DFT results

amorphous SiO2 with 4.1 OH per nm², carrying the product of O-H* + Mo(C6H6)2 → O-Mo(C6H6)(C6H6·H)*, H2 adsorbed, 1.45 nm² cell
functional: transition-state theory on optB88-vdW//r2SCAN+rVV10
remark: not checked against measurements; one patch of a glass that a learned potential made; the precursor's own reaction is doubtful; the slab has a lower form
log10 of the molecular desorption rate constant in s⁻¹ at 350 °C: 13.1
log10 of the molecular desorption rate constant in s⁻¹ at 450 °C: 13.1